Ag2Zn3F8 (space group C2/m), Zn on Ag's site, in the growth that favours it most
functional: r2SCAN with HSE06 band edges
formation energy with Fermi level at valence band top (charge +1): -0.75 eV
formation energy with Fermi level at valence band top (charge 0): 2.73 eV

monoclinic BaAsSe<sub>2</sub> (space group C2, #5)
functional: r2SCAN+rVV10 shifted to the HSE06 gap
direct absorption at 589 nm: 3.1 per μm

hexagonal CaGaSn (space group P6<sub>3</sub>/mmc, #194), positive charge carriers (holes)
functional: r2SCAN + SOC
remark: The undoped crystal's own electrons and holes change the coefficient by 10 μV/K or more up to 10²⁰ per cm³ at 300 K, up to 10²⁰ at 600 K and up to 10²¹ at 900 K, and the second set's often at heavier doping and lower temperature too. Those values, of which some even have their sign reversed, hang on the overlap, and on giving electrons and holes the same relaxation time. r2SCAN can close a real gap. HSE06 gives these bands no gap
Seebeck coefficient at 300 K (doping 1e+20 per cm³): -9 μV/K

orthorhombic Sc<sub>7</sub>Au<sub>2</sub>S<sub>2</sub> (space group Imm2, #44)
functional: DFT-r2SCAN
field gradient Vzz (Au): 24.3 ×10²¹ V/m²
field gradient's asymmetry (Au): 0.79
quadrupole coupling size (Au): 321 MHz
highest NQR line (Au): 177 MHz